First-principles data

Formula  Space group  System  Method  Remark  Result
CrCa5Se6  #12  -  MACE-MPA-0 (machine-learned potential)  -  ΔH_f -1.71 eV atom⁻¹
Nb2Ti3C4  #12  -  r2SCAN meta-GGA  -  unit cell dimension a 10.23 angstrom; b-axis length 3.112 angstrom; unit-cell parameter c 7.554 angstrom; crystallographic density D_x 5.968 g/cm3; average nearest-neighbour interatomic distance 2.121 angstrom; lattice parameter β (conventional cell) 119.2 °
Cu4FeV  #65  -  GGA-PBEsol  doubtful  ΔH_f 0.07 eV atom⁻¹
AlGa3PAs3  #156  -1% biaxial strain in the (10-10) plane  SCAN+rVV10  -  reciprocal of the direction-averaged inverse hole effective mass 0.194 m0